DFT results

TiN(111) slab with NH groups filling all the positions that would continue the N sublattice, reaction MoF6 → MoF5* + F*, 0.93 nm² of surface per supercell by r2SCAN+rVV10 (remark: a structure isn't fully relaxed) -> atoms-in-molecules (AIM) charge of the reacting Ti atom at the transition state 2.08 e, atoms-in-molecules (AIM) charge of the reacting N atom at the transition state -1.52 e, atoms-in-molecules (AIM) charge of the reacting Mo atom at the transition state 2.55 e, atoms-in-molecules (AIM) charge of the reacting F atom at the transition state -0.69 e
amorphous SiO2 with 4.1 OH per nm², reaction O-[C3H9Si]* + TiBr4 → O-TiBr3* + [C3H9Si]Br at a full inhibitor layer of (dimethylamino)trimethylsilane (bound by SiMe3(NMe2) + H* → SiC3H9* + C2H7N; 2.8 per nm²), less one molecule per cell,, 1.45 nm² cell, gas at 10 Pa by transition-state theory on ωB97M-V//r2SCAN+rVV10 (remark: not checked against measurements; one patch of a glass that a learned potential made; the slab has a lower form; with estimated vibrations) -> log10 of the first-order rate constant for reaction of the adsorbed species, in s⁻¹, at 400 °C 0.2
amorphous HfO2 with 6.7×10¹⁴ OH/cm², reaction C2H5* + H2O → C2H6O + H* at a full inhibitor layer of iodoethane (bound by EtI → C2H5* + I*; 1.7 per nm²), 1.19 nm² of surface per supercell by r2SCAN+rVV10 (remark: one patch of a glass that a learned potential made; other bonds change too) -> length of the new H-O bond in the product (shorter of two) 0.96 Å, length of the new H-O bond in the product (longer of two) 0.97 Å
W (110), bare, reaction Hf(NMe2)4 → Hf(NMe2)3* + NMe2* (Hf(NMe2)4 = tetrakis(dimethylamido)hafnium) at a full inhibitor layer of (dimethylamino)dimethyl(octyl)silane (bound by SiMe2(nOct)(NMe2) → SiC11H26N* + CH3*; 1.3 per nm²), 1.48 nm² of surface per supercell by rev-vdW-DF2//r2SCAN+rVV10 (remark: not checked against measurements; an unconfirmed saddle; its electronic state is in doubt; the inhibitors move aside, over an unknown barrier) -> Ea from the adsorbed state 2.09 eV